isolated Cu adatom at a close-packed step edge of Rh(100)
functional: DFT-PBEsol
distance to the nearest Rh atom (at the step's foot): 2.49 Å
Bader charge (at the step's foot): 0.16 e
magnitude of its Hirshfeld spin moment (at the step's foot): 0.00 μB